Calculated properties

compound & space group & system & method & remark & result & experimental value \\
\hline
ordered Mg$_{0.5}$Zn$_{0.5}$O & #123 & (110) surface plane, thickness t = 12.7 Å & DFT-r2SCAN & - & ionization potential 4.62 eV & - \\
HfSSe & P3m1 & sheet, 1 layer & r²SCAN+rVV10 & doubtful & EA 4.99 eV & - \\
Ge1 Sb2 Te4 & #160 & neutral tellurium-site vacancy (next to 3 Sb), 28-atom supercell, referenced to the pure elements & PET-MAD-S 1.6 (machine-learned potential) & doubtful: it includes the strain energy of another functional's geometry & E$_{f}$ 1.35 eV & - \\
Pt1 S6 Sn2 & #164 & - & PBE0@PBE & - & calculated largest eigenvalue gap in the neighborhood of the Fermi level 1.919 eV; calculated energy gap between occupied and unoccupied states 1.919 eV & - \\
ordered Hf$_{0.5}$Zr$_{0.5}$O$_{2}$ & #11 & (010) surface plane, thickness t = 5.4 Å & DFT-PBE & - & mean NN distance 2.026 Å; vertical distance between the film's topmost and bottommost nuclei 4.866 Å; shortest interatomic distance 1.989 Å & - \\
Hf1 N3 Zr2 & #164 & - & MACE-MPA-0 (machine-learned potential) & - & single-crystal elastic constant C44 152.1 GPa; Poisson's ratio (Voigt–Reuss–Hill average) 0.286; longitudinal acoustic velocity (polycrystalline average) 6.824 km/s; v$_{t}$ (polycrystal) 3.738 km/s; Θ$_{D}$ (elastic) 541.2 K & - \\
Fe5 O8 Zn1 & #216 & - & MACE-MPA-0 (machine-learned potential) & not the ground state & mean atomic volume 11.5 Å3/atom & - \\
AgCuSn & I4/mmm & (100) surface, 6.2 Å film & DFT-PBEsol & doubtful: the cells may differ in a second way, such as a distortion that only some of them made, so their differences needn't come from the stated change & WF 4.43 eV & - \\
ordered W$_{0.5}$Mo$_{0.5}$O$_{3}$ & #38 & two-dimensional (2D) nanosheet, 2 layers thick & DFT-PBE & doubtful & WF 8.74 eV & - \\
Cr1 Te3 V1 & #148 & - & LAK & doubtful: it includes the strain energy of another functional's geometry & heat of formation -0.37 eV atom⁻¹ & - \\
O2 Ti1 & #180 & (10-11) surface plane, thickness t = 7.8 Å & DFT-r2SCAN & - & ionization potential 8.26 eV & O2 Ti1 (anatase, I41/amd): ionisation energy 7.3 eV (valence band maximum relative to vacuum) \\
F1 Li1 & - & (110) surface plane, thickness t = 7.2 Å & LDA (VWN) & doubtful: it includes the strain energy of another functional's geometry & surface energy 1.00 J m⁻² & F1 Li1 (Fm-3m): surface energy 0.34 J/m² (single crystal) \\